Task: estimate the LAK on r2SCAN geometries result for a Ga atom (bonded to 4 O at 1.83 to 1.95 Å) in amorphous 3:2:1 indium-gallium-zinc oxide (no defects, quench #8) (remark: such values missed their lab check; a learned potential made the glass).
Answer: quadrupole coupling C_Q of ⁷¹Ga 23.9 MHz

Q: What does LAK on r2SCAN geometries give for a Ga atom (bonded to 4 O at 1.82 to 1.88 Å) (the lower in coupling of 2 such) in amorphous 1:4:1 indium-gallium-zinc oxide (no defects, quench #8) (remark: such values missed their lab check; a learned potential made the glass)?
A: The quadrupole coupling C_Q of ⁷¹Ga is 11.3 MHz.

Task: estimate the r2SCAN result for a Ga atom (bonded to 5 O; 3.71 Å from the defect) at an O vacancy (charge +2; the missing O was bonded to 2 In and 2 Ga; nearest metals In at 2.0 Å, Ga at 2.3 Å, Ga at 2.4 Å, In at 2.5 Å and In at 3.5 Å) in amorphous In-Ga mixed oxide with a molar In-to-Ga ratio of 1:2 (remark: such values missed their lab check; a learned potential made the glass).
Answer: quadrupole coupling C_Q of ⁷¹Ga -11.7 MHz and field-gradient asymmetry η 0.45

Q: What does LAK on r2SCAN geometries give for a Ga atom (bonded to 5 O; to 4 O without the defect; 3.62 Å from the defect) at an O vacancy (charge +2; the missing O was bonded to 2 Ga and 1 Zn; nearest metals Ga at 1.9 Å, Ga at 2.0 Å, Zn at 2.0 Å, Zn at 3.2 Å and Ga at 3.3 Å) in amorphous Ga-Zn mixed oxide with a molar Ga-to-Zn ratio of 2:1 (remark: such values missed their lab check; a learned potential made the glass; includes a lasting rearrangement of the glass)?
A: The quadrupole coupling C_Q of ⁷¹Ga is 12.8 MHz.

Q: What does r2SCAN give for a Ga atom (with a share of the trapped electrons; neighbours O at 1.85, 1.98 and 1.98 Å; nearest metal Ga at 2.53 Å; 1.54 Å from the defect) at an O vacancy with one H 2.0 Å away (charge -1; as H on metal; the missing O was bonded to 3 Ga; the metals nearest to the vacant site are Ga at 1.2 Å, Ga at 1.5 Å, Ga at 2.9 Å, Ga at 3.3 Å and Ga at 3.5 Å) in amorphous Ga-Zn mixed oxide with a molar Ga-to-Zn ratio of 5:1 (remark: such values missed their lab check; a learned potential made the glass; metals trap two of the electrons; includes a lasting rearrangement of the glass)?
A: The quadrupole coupling C_Q of ⁷¹Ga is 27.4 MHz and the field-gradient asymmetry η is 0.64.

Q: What does HSE06 on r2SCAN geometries give for a Ga atom (bonded to 4 O; to 5 O without the defect; 2.28 Å from the defect) at an O vacancy (charge +2; the missing O was bonded to 3 Ga; nearest metals Ga at 2.3 Å, Ga at 2.3 Å, Ga at 2.5 Å, Ga at 3.1 Å and Ga at 3.1 Å) in Ga2O3 (amorphous) (remark: such values missed their lab check; a learned potential made the glass)?
A: The quadrupole coupling C_Q of ⁷¹Ga is -17.1 MHz.

Q: What does HSE06 on r2SCAN geometries give for a Ga atom (bonded to 4 O; 3.71 Å from the defect) at an O vacancy (charge +2; the missing O was bonded to 2 Ga and 2 Zn; nearest metals Ga at 2.1 Å, Zn at 2.2 Å, Zn at 2.3 Å, Ga at 2.4 Å and In at 3.4 Å) in amorphous InGaZnO4 quenched at 3 K/ps (remark: such values missed their lab check; a learned potential made the glass)?
A: The quadrupole coupling C_Q of ⁷¹Ga is 19.5 MHz.

Q: What does r2SCAN give for a Ga atom (bonded to 4 O; 2.50 Å from the defect) at an O vacancy holding two H (charge +2; as one H on metal and a hydroxyl; the missing O was bonded to 1 In and 2 Ga; nearest metals Ga at 1.8 Å, In at 2.2 Å, Ga at 2.5 Å, Ga at 3.4 Å and Ga at 3.8 Å) in amorphous In-Ga-Zn oxide (In:Ga:Zn = 2:3:1) (remark: such values missed their lab check; a learned potential made the glass)?
A: The quadrupole coupling C_Q of ⁷¹Ga is 26.7 MHz and the field-gradient asymmetry η is 0.63.

Task: estimate the LAK on r2SCAN geometries result for a Ga atom (bonded to 4 O; 3.44 Å from the defect) at interstitial H (charge -1; as H on metal; nearest metals In at 1.8 Å, In at 2.1 Å, Zn at 2.2 Å, Zn at 2.4 Å and Zn at 3.2 Å) in amorphous 1:1:4 indium-gallium-zinc oxide (remark: such values missed their lab check; a learned potential made the glass; usually not the lowest form at this charge).
Answer: quadrupole coupling C_Q of ⁷¹Ga -13.8 MHz

Task: estimate the r2SCAN result for a Ga atom (bonded to 4 O; 2.92 Å from the defect) at an O vacancy with one H 2.4 Å away (charge -1; as H on metal; the missing O was bonded to 1 Ga and 2 Zn; the metals nearest to the vacant site are Ga at 1.4 Å, Zn at 1.6 Å, Zn at 1.7 Å, Ga at 3.3 Å and Ga at 3.4 Å) in amorphous Ga-Zn mixed oxide with a molar Ga-to-Zn ratio of 1:1 (remark: such values missed their lab check; a learned potential made the glass; metals trap two of the electrons).
Answer: quadrupole coupling C_Q of ⁷¹Ga -15.1 MHz and field-gradient asymmetry η 0.31

Q: What does HSE06 on r2SCAN geometries give for a Ga atom (bonded to 4 O; 2.67 Å from the defect) at interstitial H (charge -1; as a hydroxyl; nearest metals Ga at 2.4 Å, Ga at 2.6 Å, Ga at 2.7 Å, Ga at 2.7 Å and Ga at 2.8 Å) in amorphous In-Ga mixed oxide with a molar In-to-Ga ratio of 1:5 (remark: such values missed their lab check; a learned potential made the glass; metals trap two of the electrons, and in HSE06 such forms are almost never as stable as charge +1)?
A: The quadrupole coupling C_Q of ⁷¹Ga is -21.6 MHz.

Q: What does LAK on r2SCAN geometries give for a Ga atom (bonded to 4 O; 3.25 Å from the defect) at an O vacancy with one H 2.7 Å away (charge -1; as H on metal; the missing O was bonded to 2 In and 2 Zn; the metals nearest to the vacant site are In at 1.7 Å, Zn at 1.9 Å, In at 2.0 Å, Zn at 2.7 Å and Ga at 3.6 Å) in amorphous 5:1:6 indium-gallium-zinc oxide (remark: such values missed their lab check; a learned potential made the glass; it may ionize in a larger cell; metals trap two of the electrons, and in HSE06 such forms are almost never as stable as charge +1; the sign means little, as η is near 1)?
A: The quadrupole coupling C_Q of ⁷¹Ga is 20.7 MHz.

Q: What does LAK on r2SCAN geometries give for a Ga atom (bonded to 4 O; 1.92 Å from the defect) at an O vacancy (charge +2; the missing O was bonded to 1 Ga and 2 Zn; nearest metals Ga at 1.9 Å, Zn at 2.6 Å, Zn at 3.0 Å, Ga at 3.0 Å and Zn at 3.6 Å) in amorphous Ga-Zn oxide (Ga:Zn = 1:2) (remark: such values missed their lab check; a learned potential made the glass)?
A: The quadrupole coupling C_Q of ⁷¹Ga is 25.1 MHz.